First-principles data

We ran r2SCAN+rVV10 on an α-In2Se3-type monolayer of Ga2S2Se (S-Ga-Se-Ga-S from the bottom) (uniform polarization reversal at fixed lattice, starting with the fourfold metal below and sixfold above, s is the path length over all atoms) (remark: not checked against measurements) and found that its electrostatic potential difference Δφ at reaction coordinate s = 2.11 Å, vacuum above minus below is 0.00 V.